According to r²SCAN, TaBe2 (space group P63/mmc, no. 194) has a net magnetization of 0.04 μ_B/atom. According to r2SCAN+D4, copper difluoride (space group I41/amd, no. 141) has a net magnetization of 0.00 μ_B/atom. At the r²SCAN level, NiCu2Al5 (space group R3m, no. 160) shows a net magnetization of 0.00 μ_B/atom. At the r2SCAN+rVV10 level, Tl3SbTe3 (space group R3m, no. 160) shows a net magnetization of 0.00 μ_B/atom. At the r2SCAN+U level, Li3Ni2Sc3O8 (space group F222, no. 22) shows a net magnetization of 0.00 μ_B/atom. At the r²SCAN level, CaTaSiO5 (space group C2/c) shows a net magnetization of 0.00 μ_B/atom. At the r2SCAN+rVV10 level, Cs2AgNbS4 (space group Fddd) shows a net magnetization of 0.00 μ_B/atom. At the r²SCAN level, Ba2Mn2NiSb4 (space group P4mm) shows a net magnetization of 0.00 μ_B/atom. According to r2SCAN+rVV10, AgMgN (space group Fddd) has a net magnetization of 0.00 μ_B/atom. According to rev-vdW-DF2, SiNCl (space group Pca21, no. 29) has a net magnetization of 0.00 μ_B/atom. At the r2SCAN+U level, KVO(PO4) (space group Pna21) (remark: the magnetic order is undecided) shows a net magnetization of 0.12 μ_B/atom. According to r²SCAN, Cs3CuFeO4 (space group C2/c, no. 15) has a net magnetization of 0.00 μ_B/atom. At the HSE06 level, TlCu3S2 (space group P-3m1, no. 164) shows a net magnetization of 0.00 μ_B/atom. According to r2SCAN+rVV10, Tl2AgTaS4 (space group C2/c, no. 15) has a net magnetization of 0.00 μ_B/atom. According to r2SCAN+rVV10, In2ZrBr6 (space group P-3, no. 147) has a net magnetization of 0.00 μ_B/atom. According to r²SCAN, MoGaB (space group Pmma, no. 51) has a net magnetization of 0.00 μ_B/atom. At the rev-vdW-DF2 level, KSnAs (space group P63mc, no. 186) shows a net magnetization of 0.00 μ_B/atom. At the GGA-PBEsol level, LaRhIn2 (space group Cmcm, no. 63) shows a net magnetization of 0.00 μ_B/atom. At the r²SCAN level, Y6NiCd2 (space group Immm, no. 71) shows a net magnetization of 0.00 μ_B/atom. At the r2SCAN+U level, Ba2FeUO6 (space group I4/mmm, no. 139) shows a net magnetization of 0.00 μ_B/atom. According to GGA-PBE, Ti3Nb3Sn2 (space group C2221, no. 20) has a net magnetization of 0.00 μ_B/atom. At the GGA-PBEsol level, dilithium chromate (space group Fd-3m, no. 227) shows a net magnetization of 0.00 μ_B/atom. At the r²SCAN level, ordered Zr0.5Ti0.5Se (space group P21/m, no. 11) shows a net magnetization of 0.00 μ_B/atom. At the r²SCAN level, La2CeO5 (space group Pnma) shows a net magnetization of 0.00 μ_B/atom. According to r²SCAN, EuCuP (space group P63/mmc, no. 194) has a net magnetization of 2.34 μ_B/atom. According to GGA-PBE, CeTa2B3 (space group Cmcm, no. 63) has a net magnetization of 0.06 μ_B/atom. According to r²SCAN, Gd2CuO4 (space group Cmce) has a net magnetization of 0.00 μ_B/atom. At the r²SCAN level, ordered Ga0.75Al0.25N (space group Pm, no. 6) shows a net magnetization of 0.00 μ_B/atom. At the r²SCAN level, alpha′-Ag3In (space group Pm-3m) shows a net magnetization of 0.00 μ_B/atom. At the r²SCAN level, Nb5O11 (space group P-4m2) shows a net magnetization of 0.13 μ_B/atom. According to r²SCAN, Tl-2223 (Tl2Ba2Ca2Cu3O10) has a net magnetization of 0.00 μ_B/atom. At the r2SCAN+rVV10 level, CaI2 (space group I41/amd) shows a net magnetization of 0.00 μ_B/atom.